First-principles data

zinc-blende gallium(III) phosphide, (110) surface, film 9.7 angstroms in thickness by LDA → calculated minimum direct energy gap 1.531 eV; vs expt.: bulk GaP (F-43m): smallest direct gap 2.9 eV
SnGeS₄ [No. 88], 2D slab, 1 layer thick by PBE+D3(BJ) → calculated minimum direct energy gap 1.501 eV
In₂AlSb₃ [No. 156], (11-20) surface, film 9.1 angstroms in thickness by PBE → calculated minimum direct energy gap 1.145 eV
BiSbSTe₂ [No. 160], 2D slab, 1 layer thick by PBE+D3(BJ) → calculated minimum direct energy gap 0.972 eV
In2AlAs2Sb [Imm2], (100) surface, 4.4 Å film by HSE06+D3(BJ) → calculated minimum direct energy gap 2.058 eV
diamond (carbon), (110) surface, 5.0 Å layer with hydrogen surface passivation by r2SCAN → calculated minimum direct energy gap 2.791 eV; vs expt.: bulk C (diamond, Fd-3m): smallest direct gap 7.02 eV (single crystal, 295 K, type IIb, optical)
stannic oxide (SnO₂) [No. 152] by HSE06@PBE → calculated minimum direct energy gap 3.360 eV; vs expt.: SnO2 (rutile, P42/mnm): band gap 3.7 eV (0 K)
rhombohedral gallium trifluoride by HSE06@PBE → calculated minimum direct energy gap 7.062 eV; vs expt.: band gap 9.8 eV